YAu6Si2 [P4/mmm] was studied in r²SCAN, where its states at the Fermi level equals 0.31 per eV per atom.